compound, symmetry, functional, remark, result
Sc3Zr3FeSb2, P-62m, r2SCAN, -, quadrupole coupling size (Zr) 11.5 MHz; highest NQR line (Zr) 3.17 MHz; field gradient Vzz (Fe) 3.61 ×10²¹ V/m²; field gradient's asymmetry (Fe) 0.00; field gradient Vzz (Sb) 0.39 ×10²¹ V/m²; field gradient's asymmetry (Sb) 0.00
NaCrTiO4, Imma, r2SCAN+U, -, volume 11 Å³ per atom
Y3RhIrPtZn3, P-6, r2SCAN, -, interband ε2 (0.5 eV) 82; interband ε2 (0.75 eV) 51; interband ε2 (1 eV) 31; interband ε2 (1.25 eV) 33; interband ε2 (1.5 eV) 32; interband ε2 (2 eV) 16
LaAu4Ga, Cmcm, r2SCAN, -, "electrons per atom (filled shells, Ga 4s) 1.3; band centre from the Fermi level (filled shells, Ga 4s) -6.74 eV; electrons per atom (filled shells, Ga 4p) 2.4; band centre from the Fermi level (filled shells, Ga 4p) -3.51 eV"
RhF5, C2/c, r2SCAN+rVV10, -, theoretical least direct gap 0.28 eV
Rb3CeSm3S8, R-3m, r2SCAN+rVV10, 4f levels left out, energy above hull 27 meV/atom; density 4.08 g/cm³
Ba2Pd5Ge4, Fmmm, r2SCAN, -, resistivity times mean free path along worst axis 22.8 ×10⁻¹⁶ Ω m²
ZnCoP2O7, P-1, r2SCAN+U, -, electron density of states mass 12 m_e; effective density of conduction states at 300 K 1.1e+21 per cm³; distance to the next conduction band of its spin 0.00 eV; hole mass 12 m_e; hole density of states mass 9.2 m_e; effective density of valence states at 300 K 7e+20 per cm³
Mg5Pt6Sn, Cmmm, r2SCAN, -, theoretical band gap with spin-orbit coupling 0.00 eV
Zr5Co2Rh, I4/mcm, r2SCAN, -, reflectance (450 nm) 54 %; reflectance (550 nm) 58 %; reflectance (633 nm) 59 %; reflectance (650 nm) 60 %
C13H11AgClN3, P-1, r2SCAN+rVV10, -, hole mass (at 4° from [110]) 4.8 m_e; hole mass (at 19° from [1−10]) 14 m_e; hole mass (at 13° from the normal to the ab plane) 30 m_e
PbCd2F6, C2/m, r2SCAN shifted to the HSE06 gap, -, refractive index at long wavelengths 1.59; electronic permittivity 2.53; refractive index at 589 nm 1.61; birefringence at long wavelengths 0.015; birefringence at 589 nm 0.017; Abbe number 41
Lu2(CN2)3, R32, r2SCAN, -, field gradient Vzz (N) 1.80 ×10²¹ V/m²; field gradient's asymmetry (N) 0.50; quadrupole coupling size (N) 0.889 MHz; highest NQR line (N) 0.777 MHz
PdCu2, C2/m, r2SCAN, -, reflectance (450 nm) 55 %; reflectance (550 nm) 61 %; reflectance (633 nm) 65 %; reflectance (650 nm) 66 %
Ca2ScRh4As3, P-4m2, r2SCAN, -, "electrons per atom (filled shells, Sc 3d) 1.9; band centre from the Fermi level (filled shells, Sc 3d) -2.59 eV; electrons per atom (filled shells, Rh 4d) 8.4; band centre from the Fermi level (filled shells, Rh 4d) -2.75 eV; electrons per atom (filled shells, As 4s) 1.6; band centre from the Fermi level (filled shells, As 4s) -12.03 eV"
BaAu2BiSb, P21/m, r2SCAN+rVV10, -, states at the Fermi level per eV per atom of its element (Ba 5d) 0.22; states at the Fermi level per eV per atom of its element (Au 5d) 0.12; states at the Fermi level per eV per atom of its element (Bi 6s) 0.017; states at the Fermi level per eV per atom of its element (Bi 6p) 0.46; states at the Fermi level per eV per atom of its element (Sb 5s) 0.052; states at the Fermi level per eV per atom of its element (Sb 5p) 0.53
SrInF5, C2/c, r2SCAN, -, formation energy -3.5 eV per atom
Ta5GaSi2, I4/mcm, r2SCAN, -, interband ε2 (3 eV) 15; interband ε2 (5 eV) 12
Sc6Ni5Ag, Cmmm, r2SCAN, -, absorption of a small sphere in water (400 to 700 nm) 21 μm²/μm³; absorption of a small sphere in water (700 to 1350 nm) 10 μm²/μm³
BaTaVO6, P3, r2SCAN, -, bulk modulus 91 GPa
Sc4AuCBi, Cmcm, r2SCAN, -, formation energy -0.8 eV per atom
RbPuSeS, R3m, r2SCAN+rVV10, -, magnetisation 0.48 T
MnPt2Zn6, C2/m, r2SCAN, -, site moments (Mn) 3.98 μB; site moments (Pt) 0.13 μB
Y3AlS6, Cmc21, r2SCAN, -, hole mass (along c) 0.65 m_e; hole mass (along a) 5.5 m_e; hole mass (along b) 31 m_e
Ca2Zn2In, C2/m, r2SCAN, -, colour CIELAB (L*) 82; colour CIELAB (a*) 0.00; colour CIELAB (b*) 6; colour CIELAB (C*) 6
AlTaVO6, P42nm, r2SCAN+U, -, density 6.48 g/cm³
Ca2Pd2Pt4P, I4/mmm, r2SCAN, -, volume 17 Å³ per atom
Cr4SnGeN2, P-6m2, r2SCAN, -, mean Bader charge (Cr) 1.12 e; mean Bader charge (Sn) -0.51 e; mean Bader charge (Ge) -0.73 e; mean Bader charge (N) -1.62 e
V4OF11, P1, HSE06, -, sizes of the largest moments within atomic spheres (V) 1.53 μB; sizes of the largest moments within atomic spheres (O) 0.17 μB
CsCa(N3)3·H2O, P-1, r2SCAN, -, mean Bader basin volume (Cs) 36.8 Å³; mean Bader basin volume (Ca) 12.3 Å³; mean Bader basin volume (O) 18.9 Å³; mean Bader basin volume (N) 15.2 Å³; mean Bader basin volume (H) 2.0 Å³
VOF, Pnma, r2SCAN+U shifted to the HSE06 gap, -, refractive index at long wavelengths 2.00; electronic permittivity 4.01; refractive index at 589 nm 2.06; birefringence at long wavelengths 0.102; birefringence at 589 nm 0.117; Abbe number 23
TlBiVBr6, P-31c, r2SCAN+U+rVV10, -, electron mass (in the ab plane) 2.1 m_e; electron mass (along c) 2.1 m_e